According to DFT-PBEsol, YTaAl4 (space group F-43m) has a Poisson's ratio (Hill average) of 0.222, a longitudinal speed of sound in a polycrystal of 6.077 km/s, a transverse speed of sound in a polycrystal of 3.635 km/s and an elastic Debye temperature of 461.7 K.

At the DFT-PBEsol level, cubic cesium potassium sulfide (CsKS) (space group F4̄3m, cubic) shows a Poisson's ratio (Hill average) of 0.353, a longitudinal speed of sound in a polycrystal of 2.918 km/s, a transverse speed of sound in a polycrystal of 1.390 km/s and an elastic Debye temperature of 138.2 K.

At the DFT-PBEsol level, NbPt2 (space group Cmcm) shows a Poisson's ratio (Hill average) of 0.316, a longitudinal speed of sound in a polycrystal of 4.846 km/s, a transverse speed of sound in a polycrystal of 2.512 km/s and an elastic Debye temperature of 334.4 K.

At the DFT-HSE06 level, Au3Zn (space group Pm-3m) shows a Poisson's ratio (Hill average) of 0.417, a longitudinal speed of sound in a polycrystal of 3.236 km/s, a transverse speed of sound in a polycrystal of 1.222 km/s and an elastic Debye temperature of 161.2 K.